Calculated properties

WC run on CrTiNbN3 (space group P-3m1), P-3m1 ordered phase, 0% dissimilar pairs (remark: doubtful: it includes the strain energy of another functional's geometry) finished: energy per atom referenced to the P3m1 atomic arrangement = 13.01 meV atom⁻¹
DFT (LDA) run on HfTiNbN3 (space group P-3m1), P-3m1 order with 33% unlike pairs (remark: doubtful: it includes the strain energy of another functional's geometry) finished: energy per atom referenced to the P3m1 atomic arrangement = -0.894 meV atom⁻¹
PET-MAD-S 1.6+D3(BJ) (machine-learned potential) run on Mo2S3Se (space group P-6m2), P-6m2 order with 15% unlike pairs finished: energy per atom referenced to the P3m1 atomic arrangement = -0.242 meV atom⁻¹
SevenNet-0 (machine-learned potential) run on Pt3Se4Te2 (space group P-3m1), P-3m1 ordered phase, 33% dissimilar pairs (remark: doubtful: it includes the strain energy of another functional's geometry) finished: energy per atom referenced to the P3m1 atomic arrangement = 6.158 meV atom⁻¹
PET-OMat-S+D3(BJ) (machine-learned potential) run on Sn3S2Se4 (space group P-3m1), P-3m1 order with 33% unlike pairs finished: energy per atom referenced to the P3m1 atomic arrangement = 0.281 meV atom⁻¹
PBEsol+D3(BJ) run on In4Se3S (space group P-3m1), P-3m1 ordered phase, 17% dissimilar pairs (remark: doubtful: it includes the strain energy of another functional's geometry) finished: energy per atom referenced to the P3m1 atomic arrangement = -0.011 meV atom⁻¹
DFT-r2SCAN run on NaAgCl2 (space group R-3m) finished: energy per atom referenced to the P3m1 atomic arrangement = 2.941 meV atom⁻¹
SevenNet-0+D3(BJ) (machine-learned potential) run on InGaP2 (space group Pmc2_1), Pm ordered phase, 67% dissimilar pairs finished: energy per atom referenced to the P3m1 atomic arrangement = -19.54 meV atom⁻¹
DFT (LDA) run on W2S3Se (space group P-3m1), P-3m1 ordered phase, 5% dissimilar pairs (remark: doubtful: it includes the strain energy of another functional's geometry) finished: energy per atom referenced to the P3m1 atomic arrangement = 1.055 meV atom⁻¹
DFT-PBEsol run on AlGaAs2 (space group Cc) finished: energy per atom referenced to the P3m1 atomic arrangement = 0.417 meV atom⁻¹
DFT-PBE run on CdZnO2 (space group P1) (remark: doubtful: it includes the strain energy of another functional's geometry) finished: energy per atom referenced to the P3m1 atomic arrangement = -20.31 meV atom⁻¹
GFN1-xTB (tight binding) run on WSSe (space group P-6m2) (remark: doubtful: it relaxed to a cell whose proportions differ from the given one's by over 8%) finished: energy per atom referenced to the P3m1 atomic arrangement = -5.518 meV atom⁻¹
PET-MAD-S 1.6+D3(BJ) (machine-learned potential) run on Hf5S6Se4 (space group P-3m1), P-3m1 ordered phase, 10% dissimilar pairs finished: energy per atom referenced to the P3m1 atomic arrangement = -0.163 meV atom⁻¹
vdW-DF-C09 run on W2SSe3 (space group P-6m2), P-6m2 ordered phase, 20% dissimilar pairs (remark: doubtful: it includes the strain energy of another functional's geometry) finished: energy per atom referenced to the P3m1 atomic arrangement = 0.692 meV atom⁻¹
DFT-r2SCAN run on TaNbC2 (space group P-3m1) (remark: doubtful: it includes the strain energy of another functional's geometry) finished: energy per atom referenced to the P3m1 atomic arrangement = 1.270 meV atom⁻¹
LAK run on AuSb2GaTe5 (space group P-3m1), P-3m1 order with 33% unlike pairs (remark: doubtful: it includes the strain energy of another functional's geometry) finished: energy per atom referenced to the P3m1 atomic arrangement = 0.173 meV atom⁻¹
DFT (LDA) run on ScInN2 (space group P-3m1) (remark: doubtful: it includes the strain energy of another functional's geometry) finished: energy per atom referenced to the P3m1 atomic arrangement = -10.31 meV atom⁻¹
optB88-vdW run on HfTaNbC3 (space group P-3m1), P-3m1 ordered phase, 33% dissimilar pairs (remark: doubtful: it includes the strain energy of another functional's geometry) finished: energy per atom referenced to the P3m1 atomic arrangement = 3.927 meV atom⁻¹
PET-MAD-S 1.6+D3(BJ) (machine-learned potential) run on MoSSe (space group P-6m2) finished: energy per atom referenced to the P3m1 atomic arrangement = -0.413 meV atom⁻¹
DFT-PBE run on Hf5S2Se8 (space group P-3m1), P-3m1 ordered phase, 20% dissimilar pairs (remark: doubtful: it includes the strain energy of another functional's geometry) finished: energy per atom referenced to the P3m1 atomic arrangement = 0.022 meV atom⁻¹
PBE+D3(BJ) run on Al4SeS3 (space group P-6m2) finished: energy per atom referenced to the P3m1 atomic arrangement = -0.005 meV atom⁻¹, hole effective mass m_h* harmonically averaged over directions = 0.572 m₀
optB88-vdW run on HfTiTaN3 (space group P-3m1), P-3m1 order with 33% unlike pairs (remark: doubtful: it includes the strain energy of another functional's geometry) finished: energy per atom referenced to the P3m1 atomic arrangement = 0.559 meV atom⁻¹
PET-OMAD-S (machine-learned potential) run on YInAlN3 (space group P-3m1), P-3m1 ordered phase, 0% dissimilar pairs finished: energy per atom referenced to the P3m1 atomic arrangement = -2.304 meV atom⁻¹
PBE+D3 run on AlBP2 (space group P1), Cm-type ordering finished: energy per atom referenced to the P3m1 atomic arrangement = -46.63 meV atom⁻¹